La1 N5 Nb1 Ti3 [Pmmn, #59] by DFT-PBEsol => mass density 6.68 g cm⁻³, decomposition energy (negative if stable) 72 meV/atom, Fermi-level density of states 0.32 per eV per atom
TiSi2O6 [Pbcn] by DFT-HSE06 => formation energy from the elements -2.97 eV/atom
YFe3Si2 [P6/mmm], (11-20) surface by DFT-r2SCAN => work function 3.83 eV
Bi2CrSiO8 [P21/m] by DFT-r2SCAN => volume 14.5 Å3/atom
As1 N3 Si3 (10-10) surface [P6_3mc, #186] by DD-RSH-CAM, as a correction to r²SCAN => IP (DD-RSH-CAM, most stable surface) 6.48 eV, DD-RSH-CAM electron affinity 3.09 eV
As1 Si3 V2 (001) surface [P4/nmm, #129], slab: large by RPBE => adsorption energy of atomic hydrogen at the GGA-RPBE level 0.39 eV, RPBE adsorption energy of OH 0.63 eV, RPBE adsorption energy difference ΔE_H − ΔE_OH -0.24 eV
Ag24 Be1 Ca7 F48 [Cm, #8] by DFT-r2SCAN (remark: the magnetic order is undecided) => site magnetic moment (max.) 0.45 μ_B, net magnetization 0.04 T, E(lowest non-FM order) − E(FM) -2 meV per magnetic atom
Ca1 O5 V2 [Pmmn, #59] by DFT-r2SCAN => bulk modulus B0 80 GPa
Ge1 O4 Sn2 [P4_2/mbc, #135] by DFT-r2SCAN => calculated VBM–CBM gap 1.82 eV
C31 Si33 [P-43m, #215] by DFT-r2SCAN => shear modulus μ 193 GPa, modulus of elasticity 448 GPa
Ac1 Al8 Ba3 [Pmma, #51] by DFT-r2SCAN => mass density 4.39 g cm⁻³, decomposition energy (negative if stable) 43 meV/atom, energy of cohesion 3.49 eV/atom
Ba4 H6 Lu2 Na1 O6 Sc1 [P4nc, #104] by r²SCAN+U, at the ground state's structure => predicted Ce³⁺ 5d level position below the host CBM 1.21 eV
BaLaPdGe [Pmmn] by r²SCAN+rVV10 => mass density 6.53 g cm⁻³, energy of cohesion 4.51 eV/atom, Fermi-level density of states 0.651 per eV per atom
In1 Nd2 Ni2 (001) surface [Immm, #71], nonmagnetic calculation by DFT-r2SCAN => work function 2.24 eV
Ca1 Co3 Mg1 Na1 Si3 Zr1 [P4/nmm, #129] by r²SCAN+rVV10 => bulk modulus B0 47 GPa
Al8 F3 Ga7 H2 K15 N1 O28 [P1, #1] by DFT-HSE06 => calculated smallest direct gap 4.80 eV, calculated energy gap including spin-orbit interaction 4.80 eV, mass density 3.13 g cm⁻³, decomposition energy (negative if stable) 25 meV/atom
Ba1 Ge1 Si3 Sr1 (010) surface [Pnma, #62] by DFT-r2SCAN => surface energy per unit area 0.56 J m-2
Ba1 Hg3 Te5 Zn1 [P2_13, #198] by DFT-r2SCAN => formation energy from the elements -0.62 eV/atom
Al2 Li1 Sb1 Te2 [I-4m2, #119] by derived from HSE06, and from the study of doping limits (r²SCAN+rVV10, against HSE06's band edges) => Fermi energy range ΔEF between the two doping limits 1.31 eV
F1 In2 N1 O1 [Ibca, #73] by r²SCAN+rVV10 => total magnetic moment per atom 0.00 μ_B/atom
Sr2LaAlO5 [Pbcm] by DFT-HSE06 => total magnetic moment per atom 0.00 μ_B/atom
B3 Ni1 V1 [I4_1/amd, #141] by DFT-r2SCAN => bulk modulus B0 290 GPa
La4 O19 Pt6 (0001) surface [P-3m1, #164] by DFT-r2SCAN => surface energy per unit area 0.65 J m-2
Al2 Si2 Th1 [P-3m1, #164] by DFT-r2SCAN => volume 21.0 Å3/atom